r²SCAN run on Ti3HfCN3 (R3m), v_N^{0} center (site 3 of 3), simulation box of 32 atoms finished: mean density of states in a window of roughly ±0.4 eV centred on EF = 0.359 states/eV per atom
RPBE run on K2ReI4Cl2 (I4/mmm) (remark: doubtful: it includes the strain energy of another functional's geometry) finished: ΔHf = -1.01 eV per atom